Calculated properties

| compound | space group | system | functional | remark | result | measured |
|---|---|---|---|---|---|---|
| (100) ordered W0.5Mo0.5Si2 surface | Cmmm | 11.2 Å film | MACE-MPA-0 (machine-learned potential) | - | γ_surf 2.06 J/m2 | - |
| alpha-SnO | - | two-dimensional structure, 4 layers | LDA | - | valence band maximum below the vacuum level 4.51 eV | SnO (P4/nmm): ionisation energy 4.65 eV (film, p-type, measured in air, photoelectron spectroscopy in air) |
| CsPbI2Cl | P4/mmm | - | r²SCAN | - | formation energy -1.45 eV/atom | - |
| InAlSe3 | R3c | (11-20) surface, 6.6 Å film | PW91 | - | E_vac − E_CBM 4.87 eV | - |
| (100) YCu2Ge2 surface | I4/mmm | 8.0 Å film | LDA | doubtful: it includes the strain energy of another functional's geometry | γ_surf 1.71 J/m2 | - |
| (10-10) PbCdSSe surface | P6_3mc | 7.1 Å film | r²SCAN | - | γ_surf 0.17 J/m2 | - |
| NbMo2 | P-3m1 | (10-10) surface, 15.5 Å film | r2SCAN+rVV10 | - | work function φ 4.06 eV | - |
| ordered Hf0.75Zr0.25O2 | I-42m | - | SevenNet-0 (machine-learned potential) | - | ΔH_mix relative to HfO2 (P42/nmc) and ZrO2 (P42/nmc) -0.701 meV per atom | - |
| Mg3STe2 | P3m1 | - | HSE06@PBE | - | calculated lowest direct bandgap 2.460 eV | - |
| (10-10) w-BN surface | - | 6.6 Å film | GGA-PBE | - | mean nearest-neighbor separation 1.423 Å; film thickness (nucleus to nucleus) 8.201 Å; shortest interatomic distance 1.423 Å | - |
| CuAg3I4 | P-43m | - | GGA-PBE | - | incompressibility 28 GPa | - |
| HfSn3O8 | Pmmm | neutral Sn vacancy (site 3 of 3), 24-atom cell, from the pure elements | GGA-PBE | - | defect formation energy 11.58 eV | - |